Simulation summary

Al$_{3}$Be$_{2}$Zn$_{2}$Li$_{3}$S$_{10}$ (#1) by r2SCAN => electronic contribution to the dielectric constant from r2SCAN 4.49
C$_{4}$S$_{6}$ (#14) by r2SCAN+rVV10 => calculated energy band gap 1.77 eV
RhMnSm$_{2}$O$_{6}$ (#14) by r2SCAN => bulk modulus K 182 GPa
K$_{2}$GeSe$_{3}$ (#14) by r2SCAN+rVV10 => enthalpy of formation -1.00 eV/atom
BaLu2S4 (Pnma) by r2SCAN => enthalpy of formation -2.43 eV/atom
Li$_{2}$H$_{4}$TeO$_{6}$ (#12) by r2SCAN+rVV10 => mass density 3.57 g cm⁻³, decomposition energy (negative if stable) 76 meV/atom, cohesive energy 3.83 eV/atom
La2Nb3Si4 (Pnma) by r2SCAN => magnetic moment 0.00 Bohr magnetons per atom
TiCu$_{2}$RaS$_{4}$ (#152) by r2SCAN+rVV10 => enthalpy of formation -1.28 eV/atom
Nb4AuC3 (P63/mmc) by LDA => calculated energy band gap 0.00 eV
V$_{2}$GeAs$_{3}$ (#12) by r2SCAN => shear modulus of elasticity 82 GPa, elastic modulus 197 GPa
Ga$_{2}$Pd$_{19}$Te$_{30}$Br$_{6}$ (#2) by r2SCAN+rVV10 => mass density 7.31 g cm⁻³, decomposition energy (negative if stable) 39 meV/atom, cohesive energy 3.46 eV/atom, D(E$_{F}$) 0.43 per eV per atom
BiKO$_{2}$ (#15) by r2SCAN => mass density 6.08 g cm⁻³, decomposition energy (negative if stable) -42 meV/atom, cohesive energy 3.70 eV/atom
InSi$_{18}$As$_{6}$ (#12) by r2SCAN => equilibrium crystal shape (ECS) elongation 1.04, flatness of the Wulff polyhedron 8.87, Wulff area fraction of the main facet family 83 %, Wulff shape sphericity Ψ 0.46
AlMn$_{2}$N$_{3}$ (#8) by r2SCAN+rVV10 => mass density 5.07 g cm⁻³, cohesive energy 5.05 eV/atom
Sr7PtSn8O24 (P4mm) by r2SCANh => optical permittivity ε$_{opt}$ 3.87, min. optical phonon freq. (Γ point) 54 cm^-1, frequency of the highest optical mode at the Γ point (LO–TO splitting included) 783 cm^-1
NaNi12Zn2In25 (P2) by r2SCAN => magnetic moment 0.00 Bohr magnetons per atom